Computed values

When a lithium interstitial adjacent to iron on the gallium site in GaN (charge 0, spin 2, about Cs symmetry, nucleus: Ga with 4 N at 1.91 to 1.96 Å, 3.06 Å from the atom with the most spin, mean of 2 alike) is calculated with PBEsol on HSE06 geometries, the C<sub>Q</sub>(⁶⁹Ga) is -6.79 MHz and the Voronoi spin population of the atom is 0.014 electrons. When nitrogen on the oxygen site adjacent to chlorine on the oxygen site in β-Ga<sub>2</sub>O<sub>3</sub> (charge +1, spin 1/2, on the O site with 3 Ga at a mean 1.91 Å and the O site with 3 Ga at a mean 1.87 Å, about C1 symmetry, nucleus: Ga with 1 N at 1.93 Å, 4 O at 1.93 to 2.12 Å and 1 Cl at 2.41 Å, 1.93 Å from the atom with the most spin) is calculated with DD-PBE0 on HSE06 geometries, the C<sub>Q</sub>(⁶⁹Ga) is -30.3 MHz and the Voronoi spin population of the atom is -0.004 electrons.